{"formula": "amorphous phase of In-Ga-Zn-O with 2:1:3 cation stoichiometry", "case": "Zn atom (bonded to 4 O; 3.39 Å from the defect) at interstitial H (charge -1; as H on metal; nearest metals Ga at 1.6 Å, Ga at 2.0 Å, Zn at 2.6 Å, Zn at 3.1 Å and In at 3.3 Å)", "xc": "LAK on r2SCAN geometries", "remark": "such values missed their lab check; a learned potential made the glass; usually not the lowest form at this charge", "quadrupole coupling C_Q of ⁶⁷Zn [MHz]": 16.2}
{"formula": "a-InGaZnO₄", "case": "Zn atom (neighbours O at 1.98, 2.00, 2.03, 2.10 and 2.40 Å; nearest metal Ga at 2.88 Å; 4.21 Å from the defect) at an O vacancy holding two H (charge +1; as two H on metals; the missing O was bonded to 2 In, 1 Ga and 1 Zn; nearest metals In at 2.1 Å, Zn at 2.2 Å, Ga at 2.3 Å, In at 2.7 Å and Zn at 3.1 Å)", "xc": "LAK on r2SCAN geometries", "remark": "a learned potential made the glass; the structure isn't a minimum in HSE06; this form is never the stable one in HSE06", "net s spin on the atom (in its PAW sphere) [electrons]": 0.003, "net p spin on the atom (in its PAW sphere) [electrons]": 0.005, "net d spin on the atom (in its PAW sphere) [electrons]": 0.009}
{"formula": "AlMe2Cl adsorbed on chlorinated monoclinic HfO2(-111), with 2.3 terminal Cl and 6.9 bridging Cl per nm²", "case": "coverage 0.76 per nm², intact", "xc": "rev-vdW-DF2//r2SCAN+rVV10", "remark": "not checked against measurements; counts from the monomer, though the vapour can be largely dimers", "adsorption energy (negative if bound) [eV]": -0.69}
{"formula": "amorphous Al2O3 with 7.2 F per nm²", "case": "intact adsorbed InMe3, coverage 0.90 per nm²", "xc": "r2SCAN on r2SCAN+rVV10 geometries", "remark": "one small patch, and a learned potential made the glass; the surface is metastable, as it has a lower form; at best metastable, as a reacted form is lower; a bond of the surface opens", "shift of the vacuum level by the adsorbate (relative to the adsorbate-free surface) [eV]": -1.48}
{"formula": "a-In-Zn-O (In:Zn = 2:1) containing an O_i defect", "case": "at a site where it rests at charge 0 as a peroxide ion, with O bonded to In at 2.07 Å, In at 2.37 Å, and O bonded to Zn at 2.02 Å, In at 2.26 Å, In at 2.28 Å", "xc": "HSE06 hybrid DFT", "remark": "a learned potential made the glass; not checked against measurements, and a related check on crystals missed; the RPA puts such levels lower in energy; one site in one model; includes a lasting rearrangement of the glass", "transition level below conduction band (0/-2) [eV]": 0.81}
{"formula": "orthorhombic Hf1 Si2", "sg": "Cmcm, #63", "case": "off-center substitutional O at the Si site, the 4c Si site whose nearest neighbor is Si at 2.58 Å", "xc": "r2SCAN meta-GGA", "remark": "not checked against measurements", "formation energy relative to that of O's most stable site (extreme Hf-rich limit, where a native defect costs no energy) [eV]": 1.05, "formation energy relative to that of O's most stable site (extreme Si-rich limit, where a native defect costs no energy) [eV]": 1.55, "formation energy relative to that of O's most stable site (chemical potentials midway between their two extremes) [eV]": 1.05}
{"formula": "the aqueous equilibrium C2H5N4⁺ ⇌ C2H4N4 + H⁺", "case": "ligand, in any protonation state: 3-amino-1,2,4-triazole", "xc": "r2SCAN-D4/SMD//B3LYP-D4 with no outer waters and a literature proton hydration energy", "remark": "the same calculation in ωB97M-V/SMD missed its lab check; the method's mean absolute error on like measurements is 3.4 log units", "pKa at 25 °C": 4.1}
{"formula": "c-Si", "case": "vacancy–hydrogen defect pair (v(Si)–Hᵢ), in its lowest form at each charge", "xc": "DD-r2SCAN", "remark": "the spin is unsure", "transition level above valence band (0/-1) [eV]": 0.74, "pressure coefficient of the transition level's height above the valence band (0/-1) [meV/GPa]": 8, "pressure coefficient of the transition level's depth below the conduction band (0/-1) [meV/GPa]": -25}